Q: What does rev-vdW-DF2//r²SCAN+rVV10 give for the etch step *Ga + *OH + HCl(g) + H2O(g) → *Ga-Cl + H2O(g) + H2O(g) (HCl turning OH into H2O, with H2O as the proton's relay, with its Cl going to Ga) on amorphous InGaZnO4 with an OH coverage of 6.9 nm⁻² (lateral cell area of 1.16 nm²) (remark: not checked against measurements; one patch of a glass that a learned potential made; the surface is metastable, as it has a lower form)?
A: The ΔEco-ads of the two molecules prior to reaction (negative means binding) is -1.03 eV, the energy change of reaction, separated reactants to products after desorption is -0.76 eV, the reaction energy from the separated reactants to the separated products, at the best site found is -0.75 eV, the ΔE_rxn (separated reactants → adsorbed products, before desorption) is -1.75 eV and the total desorption energy of both gaseous products is 0.99 eV.